Calculated properties

RPA@r²SCAN gives Co3NiB4 [Cm] a ΔE_mix vs. Cmcm CoB and Cmcm NiB of -1.277 meV per atom.